Task: estimate the r2SCAN meta-GGA result for Mn2TaTi in Fm-3m, #225.
Answer: bulk elastic modulus 203 GPa

Q: What does r2SCAN meta-GGA give for Ba2PN3 in P-1, #2?
A: The bulk elastic modulus is 81 GPa.